DFT results

formula; case; functional; remark; segregation energy from a substitutional site in bulk Mo (negative if bound) (most stable site) [eV]
bcc Mo Σ3 (112)[1-10] symmetric tilt grain boundary containing Br solute; one solute atom per 0.73 nm²; r²SCAN; this method missed its lab check; -0.56